First-principles data

Crystal, Space group, System, Theory, Result
BaLaAu2As2, P-3m1, at the lattice parameters of BaLaNi2As2, r2SCAN, average distance from each atom to its closest neighbor 2.667 Å; mean distance between the gold site and the 3 closest atoms 2.423 Å
Fr2BaCl4, I4/mmm, at the lattice parameters of Fr2PbCl4, HSE06, average distance from each atom to its closest neighbor 3.036 Å; mean distance between the barium site and the 6 closest atoms 2.901 Å